First-principles data

crystal & space group & case & theory & remark & result \\
\hline
SiH$_2$I$_2$(ads) → SiHI$_2$(ads) + H(ads) on iPr-dad-precovered (0.6 nm⁻²) Co/Si-terminated CoSi(100) & - & 1.56 nm² cell, iPr-dad: 1,4-diisopropyl-1,4-diazabutadiene & harmonic transition-state theory on RPBE//rev-vdW-DF2 & - & log10 of the reaction probability per collision from the gas (300 °C, if the layer doesn't block it) 0.0 \\
V_O in amorphous In-Ta-O (In:Ta = 5:1 at. ratio) & - & mean across sites & HSE & a learned potential made the glass; not checked against measurements & lowest single-hop barrier (charge +2, the vacancy moves) 0.62 eV \\
O diffusion along the Σ5 (001) twist grain boundary in bcc Mo & - & - & r²SCAN & this method missed its lab check & energy of the substitutional O above the most stable state of O there 1.12 eV; energy of the interstitial O above the most stable state of O there 0.00 eV \\
amorphous In-Ga oxide (In:Ga = 1:1) & - & O atom (bonded to 1 In and 2 Ga; 3.97 Å from the defect) at an O vacancy holding one H (charge +1; as H on metal; the missing O was bonded to 3 In and 1 Ga; nearest metals In at 2.0 Å, In at 2.1 Å, Ga at 2.4 Å, In at 2.6 Å and In at 3.8 Å) & r²SCAN & not checked against measurements; a learned potential made the glass; without the cell's charged background, about 0.2 eV higher per unit of positive charge; with the core hole its sign may differ & initial-state O 1s binding-energy shift (relative to its element's mean in the defect-free film) 0.03 eV; initial-state O 1s binding-energy shift (relative to the same atom without the defect) -0.01 eV \\
ferroelectric orthorhombic HfO$_2$ & - & substitutional Ta impurity at the Hf site paired with a substitutional Al impurity at the Hf site (Ta$_\text{Hf}$–Al$_\text{Hf}$), charge -1, spin 1/2, about C1 symmetry, nucleus: O with 1 Ta at 2.11 Å and 3 Hf at 2.12 to 2.26 Å, 2.11 Å from the atom with the most spin & HSE & the electron may be partly the host's own & isotropic ¹⁷O hyperfine coupling a 1.29 MHz; axial ¹⁷O hyperfine coupling b (A∥ = a + 2b) -3.67 MHz; net spin on the atom (in its Voronoi cell) 0.042 electrons; net p spin on the atom (in its PAW sphere) 0.006 electrons \\
Mg/Ta co-substituted Pca2₁ Hf$_{0.5}$Zr$_{0.5}$O$_2$ (Mg on 6.25% of cation sites, Ta on 12.5% of cation sites) & - & zero external stress, one Hf$_{13}$Zr$_{13}$Ta$_4$Mg$_2$O$_{64}$ SQS supercell, one domain, index 1 for the long axis and 3 for the polar axis, pointing along P relative to fluorite & LDA & not checked against measurements & piezoelectric constant d33 -2.8 pm/V; piezoelectric constant d31 -2.1 pm/V; piezoelectric constant d32 -2.2 pm/V; piezoelectric constant d15 -1.9 pm/V; piezoelectric constant d24 8.4 pm/V; piezoelectric constant d33,f of a clamped film (along c) -4.25 pm/V \\
reaction Al(iPr-amd)(C2H5)2* → Al(C2H5)2* + iPr-amd* on Al/Cu-terminated θ-CuAl2(101) & - & iPr-amd: N,N'-diisopropylacetamidinate & RPBE//rev-vdW-DF2 & the reactant is unbound in this method, so this means little & activation barrier from the adsorbed reactant 0.17 eV \\
AlN & - & N self-interstitial paired with a substitutional Y impurity at the Al site (N$_\text{i}$–Y$_\text{Al}$), charge +3, atom: Y with 6 N at 2.14 to 3.05 Å, part of the defect & HSE06 ΔSCF on r2SCAN geometries & such values missed their lab check, which had only other elements; an unsure alignment & core-level Y 3d binding-energy shift (relative to Y on Al's site at charge 0) 1.98 eV \\
cubic diamond (C) & - & substitutional Y dopant (Y$_\text{C}$), charge state +2, total spin 3/2, approximate point group C3v & DD-PBE0 on HSE06 geometries & such values missed their lab check; the ground state is unsure; not corrected for spin contamination & zero-field splitting D (spin-spin part only) 1786 MHz; size of the zero-field splitting E (spin-spin part only) 0.00 MHz \\
initially bare CoSi2(111), ending in a Si-Co-Si trilayer, after adsorbing 8.2 I per nm² & - & reaction I(g) → I(surface), 1.10 nm² cell & r2SCAN+rVV10 & not checked against measurements & mean reaction energy (from zero up to this coverage) -2.49 eV \\
amorphous In-Ga-Zn-O (In:Ga:Zn = 4:1:1) & - & Zn atom (bonded to 4 O; 2.95 Å from the defect) at an O vacancy with one H 3.2 Å away (charge -1; as H on metal; the missing O was bonded to 2 In, 1 Ga and 1 Zn; the metals nearest to the vacant site are Ga at 1.5 Å, In at 1.9 Å, In at 2.1 Å, Ga at 3.7 Å and In at 3.8 Å) & LAK on r2SCAN geometries & such values missed their lab check; a learned potential made the glass; it may ionize in a larger cell; metals trap two of the electrons, and in HSE06 such forms are almost never as stable as charge +1; includes a lasting rearrangement of the glass; the sign means little, as η is near 1 & quadrupole coupling C_Q of ⁶⁷Zn -17.6 MHz \\
NNb & Fm$\bar{3}$m, no. 225 & under uniaxial tension along [210], all other stress components relaxed & r²SCAN & in r2SCAN the structure is unstable, or nearly so, even before it's strained & strain energy (at 6.9% tensile strain) 40.1 meV/atom; strain energy (at 7.5% tensile strain) 45.1 meV/atom \\
the reaction Al(CH3)2Cl2* + RuCl3* → Ru(CH3)Cl3* + Al(CH3)Cl2* on Al/Ru-terminated RuAl(110) & - & - & harmonic transition-state theory on RPBE//rev-vdW-DF2 & a bond is so stretched that an adsorbate may be little more than its pieces; close to its periodic image, so may depend on the cell's size; only an estimate, as no saddle converged & log10 of the forward rate constant in s⁻¹ (200 °C, per site at unit coverages) 10.0; log10 of the forward rate constant in s⁻¹ (300 °C, per site at unit coverages) 10.3; log10 of the forward rate constant in s⁻¹ (400 °C, per site at unit coverages) 10.5 \\
antipolar orthorhombic (Pbca) HfO2 with Sc on 12.5% of the cation sites and compensating vacancies on 3.12% of the O sites & - & clamped to the polar phase's (001) plane at +2% biaxial strain, in its own lowest orientation, one quasi-random Hf28Sc4O62 cell & r2SCAN+rVV10 & - & effective coordination number of Sc 6.3; mean bond length of Sc 2.155 Å; effective coordination number of Hf 6.6; mean bond length of Hf 2.133 Å; effective coordination number of O 3.4; mean bond length of O 2.135 Å \\
OZn & - & substitutional Os impurity at the Zn site (Os$_\text{Zn}$), charge +1, spin 3/2, about Cs symmetry, nucleus: Zn with 4 O at 1.95 Å, 3.47 Å from the atom with the most spin, mean of 2 alike & DD-PBE0 on HSE06 geometries & the ground state is unsure; the isotropic part lacks core polarization & isotropic ⁶⁷Zn hyperfine coupling a 5.89 MHz; axial ⁶⁷Zn hyperfine coupling b (A∥ = a + 2b) 0.50 MHz \\
Al$_3$Sc & Pm$\bar{3}$m, no. 221 & unsupported (110) film with a thickness of 1.3 nm, made, 9-atomic-layer slab, Al termination on both surfaces, ordered N overlayer adsorbed on the upper one at a coverage of 4.2 atoms/nm², 300 K, current ∥ [1$\bar{1}$0] & PBEsol on rescaled r2SCAN geometries & not checked against measurements & ballistic conductance per width 5.21 G₀/nm; ballistic conductance per cross-sectional area 0.311 ×10¹⁵ S/m²; ratio to the bulk's ballistic conductance per area 0.540; ratio to the bulk's conductivity (at the same constant relaxation time) 0.248; ratio to the clean film's ballistic conductance (along the same crystal direction) 0.716 \\
amorphous In-Ga-Zn-O (In:Ga:Zn = 10:1:1) & - & O atom (of a hydroxyl; neighbours Zn at 1.99 Å (which has 5 O), In at 2.25 Å (6 O), In at 2.33 Å (5 O); H at 0.988 Å; 0.99 Å from the defect) at interstitial H (charge +1; as a hydroxyl; nearest metals Zn at 2.5 Å, In at 2.8 Å, In at 2.9 Å, In at 2.9 Å and In at 3.0 Å) & LAK with a full core hole on r2SCAN geometries & such values missed their lab check; a learned potential made the glass & shift of the onset of the O K-edge absorption (relative to the same atom without the defect) 2.21 eV; shift of the centroid of the O K-edge absorption (relative to the same atom without the defect) 1.15 eV \\
α-Ga$_2$O$_3$ (R-3c) doped with Cl on 4.17% of the O sites (2.6×10²¹ cm⁻³) & - & neutral dopants on a regular lattice, r2SCAN cell of the dopant-free crystal, SOC off & TASK on r2SCAN geometries & not checked against measurements & Fermi level above the conduction band edge (undoped host with as many electrons in rigid bands) 1.726 eV; density of states at the Fermi level (undoped host with as many electrons in rigid bands) 3.1e+21 per eV per cm³ \\
the aqueous cleavage of the Si-O bond of SiF3-OSi(OH)3 (a cluster model of SiO2) by H3PO4 & - & 4 further explicit waters, etchant at 1 mol/L, associative path & ωB97M-V/C-PCM//B3LYP-D4 & this method missed its lab check; the vibrations don't confirm a saddle & Gibbs energy barrier at 25 °C (largest rise from the reactants or any minimum reached first) 52.7 kJ/mol; log10 of the Eyring rate per bond in s⁻¹ (25 °C, 1 mol/L of etchant) 3.6 \\
gaseous RhH(CH2CHCH2)(SH)(CO)2 & - & - & ωB97X-D3(BJ) & a species has a lower, rearranged form & dipole moment 3.87 D \\
zinc blende SZn & - & substitutional N impurity at the S site (N$_\text{S}$), total spin moment of 0 μB in the +1 charge state and 1 μB in the 0 charge state & HSE & it has rearranged away from the named sites & mass-weighted displacement ΔQ between the charge states (+1/0) 10.43 amu^½ Å; largest displacement of an atom between the charge states (+1/0) 1.00 Å \\
N vacancy near the interface of Al$_{0.5}$Ga$_{0.5}$N strained in-plane to the GaN(0001) lattice & - & 1.5 Å into the Al0.5Ga0.5N from interface 2, the N face, (000-1), of GaN against Al0.5Ga0.5N, at a site bonded to 2 Al + 2 Ga, Fermi level at the VBM of GaN, against N2 molecules & HSE & one site in one model; not checked against measurements & formation energy (charge +3) 1.02 eV; formation energy (charge +2) 1.50 eV; formation energy (charge +1) 1.89 eV; formation energy (charge 0) 5.08 eV; formation energy (charge -1) 8.51 eV \\
(Mg, Hf) co-doped layered hexagonal AlN with 8.33% Mg and 8.33% Hf on the cation sites, layers held flat & - & film constrained in plane to the (0001) net of the wurtzite phase, equibiaxial strain +2%, alloy modeled by one Al$_{40}$Mg$_4$Hf$_4$N$_{48}$ SQS & r²SCAN & not checked against measurements & lattice constant a 3.238 Å; lattice constant c 4.382 Å \\
Zr & P63/mmc & K migration by the vacancy mechanism, on Zr's site, paired with a vacancy of Zr & r²SCAN & - & magnetic moment of K (at the transition state) 0 μB; relaxation volume (at the transition state) -0.7 Å³; shortest K-Zr distance (at the transition state) 3.19 Å \\